Calculated properties

Within rVV10, Al2B4N5P in Cm (at p = 1 GPa) is found to have an average DOS within approximately ±0.4 eV of the Fermi level of 0.091 states/eV per atom.
In3Na5O4 in C2/m was studied in vdW-DF-cx, where its average DOS within approximately ±0.4 eV of the Fermi level equals 0.156 states/eV per atom.
Within PBEsol, LiV2O4 in P21/m is found to have an average DOS within approximately ±0.4 eV of the Fermi level of 0.519 states/eV per atom, a spin polarisation near the Fermi level of 84.16 % and a largest single-site spin moment (m_max) of 1.237 μB.
Pb2SnNb3O9 in P-3m1 (+1.6% (0001) biaxial strain) was studied in PBEsol, where its average DOS within approximately ±0.4 eV of the Fermi level equals 0.342 states/eV per atom, its energy difference ΔE with respect to the unstrained lattice equals 1.853 meV atom⁻¹ and its mean in-plane normal stress in the tension-positive convention equals 1.960 GPa.
Co3NiSi8 in I4/mmm was studied in LDA (VWN), where its average DOS within approximately ±0.4 eV of the Fermi level equals 0.263 states/eV per atom.
Within LDA, Si6CGe5 in P3m1 (+3% biaxial strain in (0001), no Poisson relaxation) is found to have an average DOS within approximately ±0.4 eV of the Fermi level of 0.075 states/eV per atom.
Zr2Ta in P3m1 was studied in LDA, where its average DOS within approximately ±0.4 eV of the Fermi level equals 1.477 states/eV per atom.
Within r2SCAN+rVV10, CdSn5O6 in Pmm2 (remark: doubtful) is found to have an average DOS within approximately ±0.4 eV of the Fermi level of 0.112 states/eV per atom.
Within PBE+D3(BJ), HfSn3Se8 in P-4m2 (at p = 8 GPa) (remark: doubtful: the average over energy may be far from the value at the Fermi level itself, and can even change the other way) is found to have an average DOS within approximately ±0.4 eV of the Fermi level of 0.223 states/eV per atom.
W3ReS8 in P-6m2 (at 0.5 GPa) was studied in PBE, where its average DOS within approximately ±0.4 eV of the Fermi level equals 0.248 states/eV per atom and its largest single-site spin moment (m_max) equals 0.004 μB.
Within rVV10, FePtNi6 in Cmcm is found to have an average DOS within approximately ±0.4 eV of the Fermi level of 1.186 states/eV per atom, a spin polarisation near the Fermi level of -50.24 % and a largest single-site spin moment (m_max) of 2.831 μB.
LaRh3 in R-3m (at p = 12 GPa) was studied in RPBE, where its average DOS within approximately ±0.4 eV of the Fermi level equals 0.940 states/eV per atom.
Within revPBE, Fe7Co6Ni in P2/m (-1% biaxial strain in the (001) plane) is found to have an average DOS within approximately ±0.4 eV of the Fermi level of 0.755 states/eV per atom, a spin polarisation near the Fermi level of -62.61 % and a largest single-site spin moment (m_max) of 2.795 μB.
C14 ScFe2 in P63/mmc (-1% biaxial strain in the (0001) plane) was studied in PBEsol, where its average DOS within approximately ±0.4 eV of the Fermi level equals 0.949 states/eV per atom, its spin polarisation near the Fermi level equals 3.42 %, its largest single-site spin moment (m_max) equals 1.468 μB, its energy difference ΔE with respect to the unstrained lattice equals 2.747 meV atom⁻¹ and its mean in-plane normal stress in the tension-positive convention equals -3.060 GPa.
Within PBE, Cd2TeSe in P4mm is found to have an average DOS within approximately ±0.4 eV of the Fermi level of 0.191 states/eV per atom.
Within PBEsol, RuIrCo in P3m1 (+1% uniaxial strain along [11-20]) is found to have an average DOS within approximately ±0.4 eV of the Fermi level of 1.208 states/eV per atom, a largest single-site spin moment (m_max) of 1.356 μB, an energy difference ΔE with respect to the unstrained lattice of 2.072 meV atom⁻¹ and a longitudinal stress in uniaxial tension (+) or compression (−) of 4.969 GPa.